{"formula": "HOSc", "sg": "F-43m", "xc": "r²SCAN shifted to the HSE06 gap", "optical absorption edge at 10 μm⁻¹ (direct transitions only) [eV]": 4.99, "direct absorption coefficient at 589 nm [per μm]": 0.00, "ideal solar cell efficiency η (thickness L = 0.5 μm, direct absorption) [%]": 0.0}
{"formula": "At6Cs2NaY", "sg": "Fm-3m", "xc": "r²SCAN shifted to the HSE06 gap + SOC", "optical absorption edge at 10 μm⁻¹ (direct transitions only) [eV]": 3.26, "direct absorption coefficient at 589 nm [per μm]": 0.00, "ideal solar cell efficiency η (thickness L = 0.5 μm, direct absorption) [%]": 4.0}
{"formula": "Cs3(NH3)4F3", "sg": "I-43d", "xc": "r²SCAN shifted to the HSE06 gap", "optical absorption edge at 10 μm⁻¹ (direct transitions only) [eV]": 8.15, "direct absorption coefficient at 589 nm [per μm]": 0.00, "ideal solar cell efficiency η (thickness L = 0.5 μm, direct absorption) [%]": 0.0}
{"formula": "F6MgTl2V", "sg": "Fm-3m", "xc": "r²SCAN+U shifted to the HSE06 gap", "optical absorption edge at 10 μm⁻¹ (direct transitions only) [eV]": 5.66, "direct absorption coefficient at 589 nm [per μm]": 0.00, "ideal solar cell efficiency η (thickness L = 0.5 μm, direct absorption) [%]": 1.0}